DFT results

| formula | system | theory | remark | segregation energy from interstitial solution in bulk copper (negative when the solute is bound) [eV] |
|---|---|---|---|---|
| C impurity at the Sigma 11 (113) symmetric tilt boundary about [1-10] in fcc Cu | best interstitial site found, one segregated atom per 0.85 nm² of boundary plane | DFT (r2SCAN) | this method missed its lab check | -0.76 |